Calculated properties

CaSn2S3 in P2_1/m | r²SCAN | shortest Sn–S distance 2.56 Å | shortest Ca–S distance 2.82 Å